Calculated properties

## silicon (100) surface, initially bare with p(2×2) buckled dimers, with 10.2 × 10¹⁴ N atoms/cm² adsorbed, simulation cell with a 1.18 nm² cross-section parallel to the surface
r²SCAN+rVV10 results
remark: a rebuilt layer, which a real surface needn't reach; from a provisional projection
mean ICOHP of the intact Si–Si back bonds before modification, for surface Si bonded to 2 N of the added atoms: -5.53 eV
average back-bond ICOHP to Si after surface modification (unbroken bonds, surface Si with 2 added N): -5.55 eV

## β-Si3N4(10-10) slab with 4.5 HBr adsorbed per nm² of its initially bare face, simulation cell with a 1.32 nm² cross-section parallel to the surface
r²SCAN+rVV10 results
remark: a rebuilt layer, which a real surface needn't reach; from a provisional projection
back-bond strength as mean ICOHP before modification, N–Si bonds that stay intact at surface N bonding to 1 added H: -10.63 eV
average N-Si back-bond ICOHP after surface modification (unbroken bonds, surface N with 1 added H): -8.46 eV

## Si–Co–Si-terminated CoSi2(111) dosed from the pristine state to 3.6 adsorbed I per nm², simulation cell with a 1.10 nm² cross-section parallel to the surface
r²SCAN+rVV10 results
remark: from a provisional projection
back-bond strength as mean ICOHP before modification, Co–Si bonds that stay intact at surface Co bonding to 1 added I: -2.06 eV
average Co-Si back-bond ICOHP after surface modification (unbroken bonds, surface Co with 1 added I): -1.86 eV

## I-substituted H/4H-SiC(000-1) (one H atop each outermost C, 12.2 H per nm² replaced), simulation cell with a 0.98 nm² cross-section parallel to the surface
r²SCAN+rVV10 results
remark: a rebuilt layer, which a real surface needn't reach; from a provisional projection; on the hexagonally stacked one of this polytype's two terraces
back-bond strength as mean ICOHP before modification, C–Si bonds that stay intact at surface C bonding to 1 added I: -7.20 eV
average C-Si back-bond ICOHP after surface modification (unbroken bonds, surface C with 1 added I): -7.07 eV

## amorphous Si2N2O with 1.7 NH2, 3.4 OH and 3.4 NH per nm², after adsorbing 5.1 HCl per nm², 1.18 nm² cell
r²SCAN+rVV10 results
remark: a rebuilt layer, which a real surface needn't reach; from a provisional projection; one patch of a glass that a learned potential made; the starting surface has a lower form
back-bond strength as mean ICOHP before modification, N–Si bonds that stay intact at surface N bonding to 1 added H: -8.29 eV
average N-Si back-bond ICOHP after surface modification (unbroken bonds, surface N with 1 added H): -7.59 eV